Computed values

r²SCAN gives Al2As5Ga4P (space group P1) a computed bandgap of 1.50 eV.

HSE gives the (11-20) facet of MgSe2Zn (space group P3m1) (6.1 Å film) a computed bandgap of 3.53 eV.

GGA-PBE gives the (11-20) facet of CdMgSe2 (space group P3m1) (6.5 Å film) a computed bandgap of 2.16 eV.

PBE+D3(BJ) predicts that H2O6P2Zr (space group P-3m1) has a computed bandgap of 4.28 eV.